Computed values

Within WC, Al3As3GaSb (Pm) (remark: doubtful: it includes the strain energy of another functional's geometry) is found to have an enthalpy of mixing ΔH_mix from the Pm end members GaAl3Sb4 and GaAl3As4 of 22.99 meV/atom.